Calculated properties

## AuCd2AlSe4 (I-42m)
N12 results
θ_D from elastic constants: 187.8 K